Crystal  Symmetry  Case  Theory  Remark  Result  experiment
tetragonal Mn3Co(110) slab  P42/mnm  -  r²SCAN  -  surface energy 1.8 J/m2  -
Bi2PtO5  P1  no spin  r²SCAN+rVV10  -  density 10.26 g/cm³; cohesive energy 4.29 eV/atom  -
triclinic Au2RuO6  P-1  -  r²SCAN  -  volume 15 Å³/atom  -
triclinic CuNi9O10  P-1  -  a test of r²SCAN+U's magnetic order (no splitting calculated)  not an altermagnet  mean altermagnetic splitting in HSE06 0.000 eV  -
RhSiSb  C2/m  -  r²SCAN+rVV10  -  density 7.35 g/cm³; energy above competing phases 113 meV/atom; cohesive energy 4.94 eV/atom; states at Fermi level 0.38 per eV per atom  -
orthorhombic Ti3Ta3Mn6Ge5Si  Amm2  -  r²SCAN  -  volume 15 Å³/atom  -
tetragonal ScAgC  I4mm  -  r²SCAN  -  energy of formation -0.3 eV/atom  -
monoclinic Cr2VO6  Cm  -  r²SCAN+U  -  net moment 0.6 μB/atom  -
monoclinic Zr2PtSb4  P21/m  -  r²SCAN+rVV10  -  density 9.00 g/cm³; energy above competing phases 72 meV/atom; cohesive energy 4.86 eV/atom; states at Fermi level 0.31 per eV per atom  -
thortveitite-type Cu2As2O7  -  -  r²SCAN+U  -  calculated band gap 2.5 eV  -
orthorhombic Ag2ZnSb  Pnma  -  r²SCAN+rVV10  -  calculated band gap 0.0 eV  -
tetragonal Fe2RuAl3  P4/mmm  -  r²SCAN  -  volume 13 Å³/atom  -
orthorhombic GaGeSb  Imm2  -  r²SCAN+rVV10  -  density 5.52 g/cm³; cohesive energy 3.39 eV/atom  -
tetragonal Ti4CrFeC4H2  P4mm  double counting: fixed, bands: r2scan, kelvin: 600  r²SCAN+DMFT at 600 K with a fixed double counting, paramagnetic  -  paramagnet's gap by DMFT 0.0 eV; paramagnet's largest lasting local moment along one axis by DMFT 1.38 μB; largest instantaneous local moment along one axis by DMFT 2.48 μB  -
trigonal KClO3  P3m1  -  r²SCAN  -  density 2.43 g/cm³; energy above competing phases 147 meV/atom; cohesive energy 2.90 eV/atom  KClO3 (monoclinic, P21/m): density = 2.32 g/cm³
rhombohedral Zr2Co2NiCuAl2  R3m  -  PBEsol  the magnetic order is undecided  largest atomic moment 0.24 μB; magnetisation 0.06 T; size of the spin polarisation at Fermi level 10 %; lead of parallel spins over the best other order 1 meV per magnetic atom  -
orthorhombic Ba4TaV3O12  Immm  -  r²SCAN  -  shear modulus 112 GPa; Young's modulus 272 GPa  -
NiCrO4  Cmcm  -  r²SCAN  -  bulk modulus 88 GPa  -
PbTiO3  R-3  -  HSE06  -  calculated band gap 3.0 eV  -
monoclinic BaCoGaN2  P21  -  r²SCAN  -  density 5.55 g/cm³; energy above competing phases 102 meV/atom; cohesive energy 4.33 eV/atom  -
Pa2HfO7  R-3m  -  r²SCAN  -  net moment 0.0 μB/atom  -
Rh3SbTe5  Pnma  -  r²SCAN+rVV10  -  density 8.30 g/cm³; energy above competing phases 9 meV/atom; states at Fermi level 0.28 per eV per atom  -
tetragonal LiMn2Fe3O8  P43212  -  r²SCAN+U  -  density 4.72 g/cm³; energy above competing phases 12 meV/atom  -
hexagonal La2CoSb3  P63/mmc  -  r²SCAN+rVV10  the magnetic order is undecided  largest atomic moment 0.43 μB; magnetisation 0.02 T; size of the spin polarisation at Fermi level 70 %; lead of parallel spins over the best other order 2 meV per magnetic atom  -
monoclinic NiPd3Si4  P21/m  -  r²SCAN  -  density 7.22 g/cm³; energy above competing phases 37 meV/atom; cohesive energy 4.93 eV/atom; states at Fermi level 0.26 per eV per atom  -
hexagonal CoFe3In3SnO12  P63mc  -  r²SCAN+U  -  density 6.17 g/cm³; energy above competing phases 27 meV/atom  -
rhombohedral BaSnRuO5  R-3m  -  r²SCAN  -  calculated band gap 0.0 eV  -
orthorhombic MnScTiS4(001) slab  Imma  -  r²SCAN  -  surface energy 0.7 J/m2  -
orthorhombic YNiSn  Pnma  -  r²SCAN  -  shear modulus 48 GPa; Young's modulus 123 GPa  -
hexagonal Ca2Si  P-62m  -  HSE06  -  calculated band gap 0.4 eV  Ca2Si (Pnma): band gap = 0.9 eV (298 K)
monoclinic Y2Mn2O5  C2/m  -  r²SCAN+U  -  largest atomic moment 4.05 μB; magnetisation 0.00 T; lead of parallel spins over the best other order -37 meV per magnetic atom  -
orthorhombic LaMgCo2  Pmma  -  r²SCAN  the magnetic order is undecided  net moment 0.8 μB/atom  -